Q: What does rev-vdW-DF2 give for an ordered monolayer of the phosphonic acid C18H39O3P (R-PO(OH)2 → RPO3* + H2, R = octadecyl) on adsorbate-free Al(111) surface (1-molecule cell, 3.63 molecules/nm²) (remark: not checked against measurements; a thicker slab binds a little more weakly)?
A: The reaction energy per molecule (from the uncoated surface and the gas, negative if favourable) is -4.64 eV and the reaction energy per area (from the uncoated surface and the gas, negative if favourable) is -16.8 eV/nm².